DFT results

Crystal & Case & Theory & Remark & Result \\
\hline
isolated GaN(0001) slab of 7 cation planes built from the P6_3mc wurtzite phase & no adsorbates & r²SCAN+rVV10 & not checked against measurements & mean cation–N bond length for 3-coordinate N on the negatively polarized surface 1.87 Å; average Bader charge of N bonded to 3 cations at the negative polar face -1.40 e \\
a free-standing (10-10) film of 2 cation layers cut from wurtzite (P63mc) AlN & bare & r²SCAN+rVV10 & not checked against measurements; it may have no barrier to the lower form; only metastable & avg. bond length of surface N (CN = 3) 1.79 Å; average net atomic charge (Bader) of surface nitrogen with 3 cation neighbors -2.33 e; avg. bond length of surface N (CN = 4) 1.89 Å; average net atomic charge (Bader) of surface nitrogen with 4 cation neighbors -2.42 e \\